KNO3 (R3m) by DFT-r2SCAN => distance between the nearest nitrogen and oxygen atoms 1.25 angstrom, distance between the nearest potassium and oxygen atoms 2.79 angstrom
SrIn2NpBr8 (P2/m) by r2SCAN+rVV10 => Np-projected spin moment magnitude from a calculation with spin-orbit coupling 2.86 μ_B
Sr2Pt4As3 (I-4m2) by DFT-r2SCAN => reflectance trough wavelength 480 nm, dip reflectance 38 %
SrCaCu4Ge2 (P-6m2) by DFT-r2SCAN => bulk modulus K 65 GPa
skutterudite NdOs₄Sb₁₂ by DFT-r2SCAN => bulk modulus K 110 GPa
KCuNpS3 (Cmcm) by r2SCAN shifted to the HSE06 gap => index of refraction for a-polarized light (589 nm) 3.37, b-axis refractive index at 589 nm 2.35, refractive index along the c axis at 589 nm 3.21
tetragonal Nb₅Ir₄Zn (P4/mmm) by DFT-r2SCAN => mean Bader atomic volume of niobium 13.4 Å³, mean Bader atomic volume of iridium 19.0 Å³, mean Bader atomic volume of zinc 16.0 Å³
trigonal RbGaZrBr₆ (P3̄1c) by r2SCAN+rVV10 => valence-band hole effective mass within the ab plane 8.2 mₑ, mh* (∥ c) 32 mₑ
tetragonal BaMg₄Ag₂ (P4₂/mnm) by DFT-r2SCAN => 5p-projected electron count per Ba site in the occupied bands 6.0, band center ε_5p − EF of occupied Ba states -14.02 eV, 4d-projected electron count per Ag site in the occupied bands 9.9, band center ε_4d − EF of occupied Ag states -5.22 eV
monoclinic Cs₃Rb₂ReO₆ (C2/m) by DFT-r2SCAN => electronic band gap at the r2SCAN level without SOC 2.66 eV
monoclinic ScHf₂TiP₄ (P2/m) by DFT-r2SCAN => slope of ln(magnetic moment) vs. ln(volume) 12.6, hydrostatic bulk modulus 122 GPa
Ba3Al2Sn2 (Immm) by DFT-r2SCAN => ε2^inter(3 eV) 12, ε2^inter(5 eV) 5.1
trigonal Rb₃InV₂O₈ (P3̄m1) by DFT-r2SCAN => average volume per atom 16.7 Å³ per atom
Ga3Bi (Pm-3m) by DFT-r2SCAN => ε2^inter(0.5 eV) 132, ε2^inter(0.75 eV) 104, ε2^inter(1 eV) 72, ε2^inter(1.25 eV) 51, ε2^inter(1.5 eV) 32, ε2^inter(2 eV) 14
tetragonal Mg₂NiIr₃Sn₄ (P4̄m2) by DFT-r2SCAN => reflectance at a wavelength of 450 nm 48 %, reflectance at a wavelength of 550 nm 58 %, reflectance at a wavelength of 633 nm 60 %, reflectance at a wavelength of 650 nm 60 %
tetragonal CaPtZnSi₂ (I4̄m2) by DFT-r2SCAN => bare conduction-electron plasma energy Ep 5.08 eV, energy of the lowest-lying plasmon 15.87 eV, fraction of incident sunlight absorbed by an opaque specimen 46 %, light transmittance τv of a 10 nm layer 35 %, spectral extent of optical hyperbolicity 0.00 eV, mean interband ε″ (800–2500 nm) 22
tetragonal Sr₂CuRhO₆ (I4/m) by DFT-r2SCAN => principal component of the electric field gradient at the strontium site -5.15 ×10²¹ V/m², η of the EFG at Sr 0.00, magnitude of CQ(Sr) 38.0 MHz, position of the highest-frequency peak in the strontium NQR spectrum 6.33 MHz, principal component of the electric field gradient at the copper site -4.48 ×10²¹ V/m², η of the EFG at Cu 0.01
tetragonal ThIr₂Zn₂ (P4/mmm) by DFT-r2SCAN => bare conduction-electron plasma energy Ep 4.59 eV, smallest eigenvalue of the unscreened plasma frequency tensor 3.63 eV, energy of the lowest-lying plasmon 15.26 eV, fraction of incident sunlight absorbed by an opaque specimen 41 %, light transmittance τv of a 10 nm layer 18 %, spectral extent of optical hyperbolicity 0.00 eV
monoclinic Hg₃MoTe₂F₆ (C2/m) by r2SCAN+U+rVV10 => average volume per atom 19.9 Å³ per atom
Cm2Zr2O7 (Fd-3m) by DFT-r2SCAN => E(VB) − E(VB−1) in the spin channel of the valence-band maximum 0.10 eV
orthorhombic BiSc₂RuO₈ (Cmmm) by r2SCAN shifted to the HSE06 gap => index of refraction for a-polarized light (589 nm) 3.08, b-axis refractive index at 589 nm 2.45, refractive index along the c axis at 589 nm 3.35
monoclinic Ca₈Pt₂Bi (C2/m) by DFT-r2SCAN => (ρλ)_max (worst transport axis) 47.2 ×10⁻¹⁶ Ω m²
triclinic C₈H₉N₃O (P1̄) by r2SCAN+rVV10 => Pugh's ratio B/G 2.01, longitudinal wave velocity 3.95 km s⁻¹, transverse sound velocity 2.16 km s⁻¹, Debye velocity 2.41 km s⁻¹, T_Debye 345 K, glass limit of κ_lat 1.1 W/(m K)
orthorhombic C₂H₈Br₂CdN₄S₂ (Pnma) by r2SCAN+rVV10 => principal component of the electric field gradient at the cadmium site -12.2 ×10²¹ V/m², η of the EFG at Cd 0.17, principal component of the electric field gradient at the carbon site 2.96 ×10²¹ V/m², η of the EFG at C 0.21, principal component of the electric field gradient at the sulfur site 20.7 ×10²¹ V/m², η of the EFG at S 0.28